DFT results

Compound  Case  Functional  Final length of the Si-O bond formed in the reaction [Å]
α-cristobalite SiO2(101) with 4.9 single silanols per nm²  reaction B-O-H* + SiCl4 → B-O-SiCl3* + HCl (next cycle's ligand exchange; following O-H* + BCl3 → O-BCl2* + HCl and then O-BCl2* + H2O → O-BCl(OH)* + HCl and then O-BCl(OH)* + H2O → O-B(OH)2* + HCl; the grafted B is bonded to one O of the surface), 1.63 nm² cell  r²SCAN+rVV10  1.60